Computed values

PBE0-D3(BJ)/SMD//B3LYP-D4 with 12 explicit outer waters predicts that the formation of the [Ge(C2H4NO2)(OH)4]⁻ anion by H⁺ release from aqueous [Ge(C2H4NO2)(OH)3(H2O)] (ligand, in any protonation state: glycinate) (remark: the same calculation in ωB97M-V/SMD missed its lab check; the method's mean absolute error on like measurements is 2.2 log units) has an ionisation constant pKa at 25 °C of 3.5.

r2SCAN predicts that nickel monoaluminide (NiAl) (space group Pm-3m, No. 221) (uniaxial tension along [100] superimposed on a constant hydrostatic pressure of 8 GPa, other stress components relaxed, stress and strain relative to the hydrostatic state) (remark: not checked against measurements; in r2SCAN an instability sets in before the peak) has an ideal tensile strength (first maximum of the true stress) of 53.7 GPa and a critical engineering strain εc at peak tensile stress of 62.5 %.

ωB97M-V/SMD//B3LYP-D4 gives the aqueous cleavage of the Si-Si bond of SiF-Si at a corner of a ten-atom cage cut from silicon and capped with H, as on a (111) face (a cluster model of silicon) by water (neat H₂O, associative path, 3 added explicit H₂O) (remark: this method missed its lab check; a lower path may exist) a ΔG‡ at 25 °C (maximum rise in G from the reactants or any prior minimum) of 101.6 kJ/mol and a log10 of the Eyring rate constant per bond (s⁻¹) in pure water at 25 °C of -5.0.

HSE06 predicts that a Si dangling bond (backed by three N) with added H near the interface of SiO2 on Si3N4 (model 2) (distance from interface 1 into the amorphous Si3N4: 5.4 Å) (remark: one site in one model; a lower structure may be missing; not checked against measurements) has a H binding energy at fixed charge state q = 0 (free-atom reference, positive = bound) of 3.66 eV and a detachment energy of hydrogen as a free atom when the Fermi level lies at the valence band edge of amorphous Si3N4 of 1.86 eV.

PBEsol on r2SCAN geometries predicts that the prismatic stacking fault (PSF) on the (11-20) plane of boron nitride (BN) (space group P63mc, No. 186) (fault vector 1/2[1-101]) (remark: not checked against measurements) has a fault energy per unit area of 2308 mJ/m².

harmonic transition-state theory on r2SCAN+rVV10//rev-vdW-DF2 predicts that NH3* + O* → NH2* + OH* on Ni(111) (remark: the same calculation in rev-vdW-DF2 missed its lab check on barriers; a lower minimum lies just before the saddle) has a log10 of the site-normalized forward rate constant in s⁻¹ at unit coverages, 200 °C of 5.3, a log10 of the site-normalized forward rate constant in s⁻¹ at unit coverages, 300 °C of 6.7 and a log10 of the site-normalized forward rate constant in s⁻¹ at unit coverages, 400 °C of 7.6.

PBE0-D3(BJ)//ωB97X-D3(BJ) gives the reactant complex of the gas-phase oxidative addition Rh(MeCp) + NH3 → RhH(MeCp)(NH2) (2S+1 = 3) (remark: not checked against measurements) a H_rel (298 K, separated reactants as zero) of -105.5 kJ/mol.

LAK on r2SCAN geometries predicts that SiGe (space group F-43m) doped with 8.7×10²⁰ cm⁻³ Sb occupying 3.7% of the Ge sublattice (ordered alloy, neutral dopants in a periodic supercell, undoped r2SCAN lattice parameters, without SOC) (remark: not checked against measurements) has a relative band velocity at EF (doped/undoped, with the dopant-array band-folding correction) of 0.99, an unfolded-band spectral weight at kF of 98 %, a proportion of the band's wavefunction weight on Sb sites at E = EF of 5.4 % and a host band weight on the substitution site before doping (at the Fermi surface) of 2.0 %.

r2SCAN gives an O atom (bonded to 2 In and 1 Ga; 2.93 Å from the defect) at an O vacancy (charge 0; the missing O was bonded to 2 In and 2 Ga; nearest metals In at 1.6 Å, Ga at 2.0 Å, Ga at 2.4 Å, In at 2.6 Å and Zn at 2.9 Å) in amorphous InGaZnO4 (remark: such values missed their lab check; a learned potential made the glass) a nuclear quadrupole coupling constant C_Q of ¹⁷O of 4.18 MHz and a quadrupolar asymmetry of 0.50.

rev-vdW-DF2 gives the solid-to-gas conversion of 1/2 Ga2I6 into GaI3 (molecular solid crystallizing in P21/c, primitive cell containing 2 formula units) (remark: this method missed its lab check on differences between like compounds; this functional's sublimation energies depend on the pseudopotentials) a static energy of sublimation ΔE_sub, phonons and molecular vibrations excluded of 102.2 kJ/mol and an enthalpy of sublimation at 298 K of 97.3 kJ/mol.

optB88-vdW//r2SCAN+rVV10 predicts that tetrakis(dimethylamido)hafnium adsorbed on a full inhibitor layer of pyridine (bound by pyridine → C5H4N* + ½ H2; 4.6 per nm²) on Mo (110), bare (cell footprint 1.54 nm²) (remark: not checked against measurements) has a non-dissociative adsorption energy (negative if bound) of -0.88 eV.

ωB97M-V//ωB97X-D3(BJ) predicts that F atom elimination upon electron attachment to isolated InF3(CO) yielding InF2(CO)⁻ as fragments held weakly together (remark: not checked against measurements) has a thermochemical onset at 0 K of 1.48 eV.

r2SCAN ΔSCF on r2SCAN+rVV10 geometries gives a Zr atom (bonded to 3 N and 5 C) of intact adsorbed ZrCp(NMe2)3 on bare (111)-oriented rhodium surface (at a coverage of 1.01/nm²) (remark: not checked against measurements; less sure for a transition metal in a compound) a core-level Zr 3d5/2 binding-energy shift (relative to Zr bonded to 3 N and 5 C in gaseous ZrCp(NMe2)3, after adding the adsorbate-free surface's work function) of 0.29 eV, an initial-state part of the Zr 3d5/2 shift (relative to Zr bonded to 3 N and 5 C in gaseous ZrCp(NMe2)3, after adding the adsorbate-free surface's work function) of 2.68 eV and a final-state (screening) part of the Zr 3d5/2 shift (relative to Zr bonded to 3 N and 5 C in gaseous ZrCp(NMe2)3, after adding the adsorbate-free surface's work function) of -2.39 eV.

LAK + Boltzmann transport with a constant mean free path gives CaF2-type cobalt disilicide (structure optimized with r2SCAN) (remark: the same calculation in r2SCAN missed its lab check) an initial slope dρ_H/dB of the ordinary Hall resistivity at 295 K (negative if electron-like) of 2.24 ×10⁻¹⁰ m³/C.

ωB97M-V with measured sublimation enthalpies gives the reaction Ru(C6H6)(tmm)(g) + 4 CH3CH(CH3)OH(g) → Ru(s) + 4 CH3C(CH3)O(g) + 5 C2H4(g) (tmm: trimethylenemethane) (remark: this method missed its lab check) a ΔH_298K for the reaction of 1.55 eV.

DD-PBE0 on HSE06 geometries predicts that the Cr_i–B_Si pair in silicon (Si) (charge 0, spin 5/2, about C3v symmetry, nucleus: Si with 4 Si at 2.34 to 2.46 Å and 1 Cr at 2.48 Å, 2.48 Å from the atom with the most spin, mean of 3 alike) has a Voronoi atomic spin population ρ of 0.128 electrons.